Computed values

NiSi (Pmmn), (010) surface, 4.9 Å film by PET-OMat-S (machine-learned potential) => specific surface energy 1.66 J m⁻²
Na (Pm-3n), (001) surface, 14.1 Å film by EAM (force field) => specific surface energy 0.16 J m⁻²; vs observed: Na (bcc, Im-3m): mean surface energy = 0.273 J/m² (polycrystal, ultrasonic measurement)